Simulation summary

With EV93, we obtain for CsCl-type MnRh (collinear up-up-down state) a net magnetic moment μ of 0.72 μB per atom.
With LDA+SOC, we obtain for monoclinic Ag₂Sb₂MnTe₆ (C2/m) a net magnetic moment μ of 0.32 μB per atom.
With r²SCAN, we obtain for tetragonal CoPt₆In (P4/mmm) (remark: not the ground state) a net magnetic moment μ of 0.42 μB per atom.
Calculations on trigonal Cs₂UI₆ (P3̄m1) with r²SCAN+SOC yield a net magnetic moment μ of 0.21 μB per atom.
Calculations on orthorhombic MnB₄ (Pnnm) ((100) in-plane biaxial strain of +2%) with MS0 yield a net magnetic moment μ of 0.13 μB per atom.
Calculations on orthorhombic Mn₂CoSi₃ (Cmmm) (under uniaxial strain of +4.5% in the [100] direction, other dimensions fixed) with r²SCAN yield a net magnetic moment μ of 0.00 μB per atom.
With GGA-PBEsol, we obtain for tetragonal TiNiCo₆ (P4/mmm) (P4/mmm configuration, 67% heteroatomic pairs) a net magnetic moment μ of 1.01 μB per atom.
Calculations on Co3Pt5 (Pmm2) with WC yield a net magnetic moment μ of 0.90 μB per atom.